Task: estimate the HSE06-D3(BJ)//r2SCAN+rVV10 result for (1,3-cyclohexadiene)(p-cymene)ruthenium adsorbed on a full inhibitor layer of (dimethylamino)trimethylsilane (bound by SiMe3(NMe2) + H* → SiC3H9* + C2H7N; 0.7 per nm²) on methylated a-SiO2 representing SiOCH, with surface densities of 2.8 nm⁻² for Si-CH3 and 1.4 nm⁻² for OH (1.45 nm² cell) (remark: not checked against measurements; one patch of a glass that a learned potential made; the slab may have a lower form).
Answer: molecular adsorption energy (negative if bound) -0.90 eV